First-principles data

[r²SCAN+SOC] TaMoN [P4/nmm, #129], Li_{Mo} defect, 12.5% Li doping: N(E) within ~0.4 eV of E_F = 0.330 states/eV per atom
[r²SCAN+rVV10] CoSe [P3̄m1, #164], neutral Coᵢ defect, 36 atoms/cell: N(E) within ~0.4 eV of E_F = 0.909 states/eV per atom
[mBEEF] RuCo₂Al₃ [P4/mmm, #123]: N(E) within ~0.4 eV of E_F = 0.387 states/eV per atom
[rSCAN] RhAl₂ [Fm3̄m, #225]: N(E) within ~0.4 eV of E_F = 0.433 states/eV per atom
[DFT-PBEsol] MgAuIn [F4̄3m, #216], Ag_{In} defect, 1-in-16 replacement: N(E) within ~0.4 eV of E_F = 0.419 states/eV per atom
[DFT-PBEsol] Ir₂CoNiAl₄ [P4/mmm, #123], Ag_{Ni} defect, 1-in-4 replacement: N(E) within ~0.4 eV of E_F = 0.405 states/eV per atom, spin polarisation of the electronic states near the Fermi level = 4.59 %, M_tot per cell = 1.629 μ_B, largest atomic spin magnetic moment = 0.447 μ_B
[SG4] Ni₃Si [Pm3̄m, #221], Pb_{Si} defect, 1-in-8 replacement: N(E) within ~0.4 eV of E_F = 0.674 states/eV per atom
[r²SCAN+rVV10] WC-type TaN, Rh_{Ta} defect, 1-in-18 replacement: N(E) within ~0.4 eV of E_F = 0.086 states/eV per atom
[DFT-PBEsol] CaCu₇O₁₂ [Im3̄, #204], neutral Cᵢ defect, 40 atoms/cell: N(E) within ~0.4 eV of E_F = 0.429 states/eV per atom
[DFT-HSE06] NiAs-type AlP [P6₃/mmc, #194], Ge_{Al} defect, 1-in-36 replacement (remark: doubtful): N(E) within ~0.4 eV of E_F = 0.145 states/eV per atom
[rMS-RPBEl] Sc₆BiO₁₂ [R3̄, #148]: N(E) within ~0.4 eV of E_F = 0.583 states/eV per atom
[PBEsol+U] SrIrZnO₅ [C2/c, #15], neutral Sr_{Zn} defect, 32 atoms/cell (remark: doubtful: the cells may be in different spin or electronic states, so their differences needn't come from the stated change): N(E) within ~0.4 eV of E_F = 0.632 states/eV per atom, spin polarisation of the electronic states near the Fermi level = -1.86 %, M_tot per cell = 4.688 μ_B, largest atomic spin magnetic moment = 0.975 μ_B
[DFT-HSE06] CaCuO2 [P4/mmm], Cl substituting for O, 1 in 16: N(E) within ~0.4 eV of E_F = 0.126 states/eV per atom
[DFT-PBEsol] Ta₂Nb₃CN₄ [P6̄m2, #187], B_{N} defect (next to 3 Nb and 3 Ta), 1-in-16 replacement: N(E) within ~0.4 eV of E_F = 0.383 states/eV per atom
[r²SCAN+D3(BJ)+SOC] HfSnS₃Te [P3m1, #156], Se_{S} defect (site 2 of 3), 1-in-12 replacement (remark: doubtful): N(E) within ~0.4 eV of E_F = 0.230 states/eV per atom
[DFT-HSE06] epsilon-TiO, Rh_{Ti} defect (3-fold site), 1-in-18 replacement: N(E) within ~0.4 eV of E_F = 0.165 states/eV per atom
[r²SCAN+SOC] NbVMo6 [Amm2]: N(E) within ~0.4 eV of E_F = 0.499 states/eV per atom
[BEEF-vdW] Zr₃AlC [Cmcm, #63], Na_{Zr} defect (15-fold site), 1-in-18 replacement: N(E) within ~0.4 eV of E_F = 0.686 states/eV per atom
[BEEF-vdW] CaMg₃Al₈ [P3m1, #156], Sn_{Al} defect (site 4 of 4), 1-in-24 replacement: N(E) within ~0.4 eV of E_F = 0.431 states/eV per atom
[optB88-vdW] Nb₃WSi₂C₆ [P3m1, #156], Sn_{Si} defect (site 1 of 2), 1-in-6 replacement: N(E) within ~0.4 eV of E_F = 0.441 states/eV per atom
[MS1] Sr₃Ca₅ [Cmmm, #65], Hf_{Ca} defect (site 2 of 3), 1-in-20 replacement: N(E) within ~0.4 eV of E_F = 1.124 states/eV per atom
[r²SCAN+SOC] Y₅Ge₃ [P6₃/mcm, #193], Sc_{Ge} defect, 16.7% Sc doping: N(E) within ~0.4 eV of E_F = 0.795 states/eV per atom
[DFT-HSE06] Sc2Zr3Zn2 [R3m], Au substituting for Zn (next to 4 Sc, 3 Zn and 4 Zr), 1 in 8 (remark: doubtful: the average over energy may be far from the value at the Fermi level itself, and can even change the other way): N(E) within ~0.4 eV of E_F = 0.467 states/eV per atom
[vdW-DF2] MnAgZn [P4/nmm], neutral C interstitial, 24-atom cell (remark: doubtful): N(E) within ~0.4 eV of E_F = 0.510 states/eV per atom, spin polarisation of the electronic states near the Fermi level = -2.96 %, M_tot per cell = 0.672 μ_B, largest atomic spin magnetic moment = 2.464 μ_B